{"formula": "Sn3As4", "sg": "P-43m, cubic", "xc": "r2SCAN+rVV10", "G [GPa]": 26, "modulus of elasticity [GPa]": 66}
{"formula": "ZrTaN", "sg": "P4/nmm, tetragonal", "xc": "r2SCAN", "theoretical density [g/cm3]": 10.95, "ΔE vs. competing phases [meV/atom]": 33, "atomisation energy per atom [eV atom⁻¹]": 7.42, "electronic DOS g(EF) [per eV per atom]": 0.47}
{"formula": "FePd6", "sg": "C2/m", "case": "(111) surface, slab: large", "xc": "learned potential, on a structure that it relaxed and DFT didn't", "adsorption energy of CO predicted by a machine-learned interatomic potential on its own optimized structure, with no DFT optimization [eV]": -1.676}
{"formula": "RuVTe3", "sg": "P21/m", "xc": "r2SCAN+rVV10", "magnetization M [Bohr magnetons per atom]": 0.0}
{"formula": "MgSb2O6", "sg": "P42/mnm, tetragonal", "case": "species: CO", "xc": "r2SCAN", "energy released on CO uptake [eV per molecule]": 1.78, "first-step gravimetric CO capacity [%]": 7.7}
{"formula": "ZnP4", "sg": "P41212, tetragonal", "xc": "r2SCAN+rVV10", "elongation of the equilibrium crystal shape": 1.092, "flatness of the Wulff polyhedron": 1, "largest {hkl} Wulff area fraction [%]": 40, "mean specific surface energy of the Wulff polyhedron [J m-2]": 0.80, "formation energy of a 5-nanometer particle [eV atom⁻¹]": -0.036, "sphericity of the equilibrium crystal shape": 0.94}
{"formula": "InGa35Se36", "sg": "P3m1, trigonal", "xc": "HSE06+D3", "magnetization M [Bohr magnetons per atom]": 0.0}
{"formula": "SrLaAgS3", "sg": "Pnma, orthorhombic", "xc": "r2SCAN", "magnetization M [Bohr magnetons per atom]": 0.0}
{"formula": "BaInAlTe4", "sg": "P4/nbm, tetragonal", "xc": "r2SCAN", "ΔEf [eV atom⁻¹]": -1.0}
{"formula": "K2MgZnF6", "sg": "Fm-3m", "case": "(100) surface", "xc": "r2SCAN+rVV10", "remark": "from the mean of two faces 1.3 eV apart", "VBM depth below vacuum (semi-local functional) [eV]": 7.08, "electron affinity Eea calculated with a semilocal XC functional [eV]": 0.52}
{"formula": "(10-11)-oriented Ti3SnC2 surface", "sg": "P63/mmc, hexagonal", "xc": "LDA", "E_surf [J m-2]": 2.3}
{"formula": "MgHg2Se3", "sg": "Imm2", "case": "temperature: 300, doping: 20", "xc": "r2SCAN's bands with HSE06's correction to the gap (with spin-orbit coupling)", "calculated Eg with SOC (negative values indicate band overlap) [eV]": 0.89}
{"formula": "CsPrMnTe3", "sg": "Cmcm", "xc": "r2SCAN+rVV10", "ΔEf [eV atom⁻¹]": -1.3}
{"formula": "Os3Te8", "sg": "R-3, rhombohedral", "xc": "r2SCAN", "ΔEf [eV atom⁻¹]": 0.0}
{"formula": "InMo3S3", "sg": "P63/m", "xc": "r2SCAN+rVV10", "theoretical density [g/cm3]": 5.93, "ΔE vs. competing phases [meV/atom]": 41, "atomisation energy per atom [eV atom⁻¹]": 4.87}
{"formula": "Tl2SnSeS2", "sg": "C2/m, monoclinic", "xc": "G0W0@r2SCAN (with r2SCAN's spin-orbit coupling added)", "minimum vertical band gap from one-shot GW with spin-orbit coupling [eV]": 1.64, "calculated energy of the minimum direct gap above Eg in G₀W₀ with SO coupling [eV]": 0.00}
{"formula": "Mg3In2Se6", "sg": "R3, rhombohedral", "xc": "r2SCAN+rVV10", "theoretical density [g/cm3]": 4.23, "ΔE vs. competing phases [meV/atom]": 39, "atomisation energy per atom [eV atom⁻¹]": 3.53}
{"formula": "CaMg31Ge16", "sg": "I-43m", "xc": "B3LYP", "volume [Å^3/atom]": 22}
{"formula": "(001)-oriented TcFe4 surface", "sg": "Fmmm, orthorhombic", "xc": "r2SCAN", "E_surf [J m-2]": 2.5}
{"formula": "MgMn2(PO4)2", "sg": "P21/c, monoclinic", "xc": "r2SCAN+U", "volume [Å^3/atom]": 12}
{"formula": "Zr2V2FeCo", "sg": "P21/m", "xc": "r2SCAN", "incompressibility [GPa]": 128}
{"formula": "(111)-oriented L12 TaRh3 surface", "sg": "Pm-3m, cubic", "xc": "RPA, on RPBE's structures", "ΔE_ads of CO at the RPA level [eV]": -1.72}
{"formula": "(201)-oriented TmFe3Si2 surface", "sg": "Pmmn, orthorhombic", "xc": "r2SCAN", "work function [eV]": 3.5}
{"formula": "Zr31InGa16", "sg": "Fmm2, orthorhombic", "xc": "r2SCAN", "theoretical density [g/cm3]": 6.89, "ΔE vs. competing phases [meV/atom]": 24, "atomisation energy per atom [eV atom⁻¹]": 5.19, "electronic DOS g(EF) [per eV per atom]": 0.82}